Simulation summary

WSiC2 in P3m1 by GGA-PBEsol → formation energy 0.23 eV/atom
InB$_{5}$N$_{6}$ in No. 187 by DFT-LDA (remark: doubtful: it includes the strain energy of another functional's geometry) → formation energy 0.02 eV/atom
Au$_{5}$Sb in No. 155 by vdW-DF2 → formation energy 0.11 eV/atom
LaAl$_{6}$ in No. 221 by DFT-LDA → formation energy 0.59 eV/atom
ordered Ti$_{0.4}$Zr$_{0.6}$N in No. 166 by r2SCAN+rVV10+SOC (remark: doubtful: it includes the strain energy of another functional's geometry) → formation energy -1.98 eV/atom
Sn$_{3}$SSe$_{2}$ in No. 164 by SCAN (remark: doubtful: it includes the strain energy of another functional's geometry) → formation energy -0.35 eV/atom
CaCoF$_{4}$ in No. 65 by GGA-PBEsol → formation energy -2.71 eV/atom
In$_{3}$NPAs in No. 44 by GGA-PBEsol → formation energy 0.00 eV/atom
HfZrCN in No. 156 by PBE+SOC (remark: doubtful: it includes the strain energy of another functional's geometry) → formation energy -1.22 eV/atom
ordered TiS$_{1.5}$Te$_{0.5}$ in No. 156 by vdW-DF-cx (remark: doubtful: it includes the strain energy of another functional's geometry) → formation energy -1.23 eV/atom
NiAs-type titanium monotelluride in No. 194 by PET-OMAD-S (machine-learned potential) → formation energy -0.69 eV/atom
RuIrAgCu in No. 156 by DFT-LDA (remark: doubtful: it includes the strain energy of another functional's geometry) → formation energy 0.23 eV/atom